Within r²SCAN+D3(BJ), FrNa₂AsSe₄ in I4̄2m is found to have a mean atomic volume of 32.1 Å³ per atom.

Within r2SCAN, ZrHf2TaN4 in P2/m is found to have a calculated band gap Eg of 0.00 eV.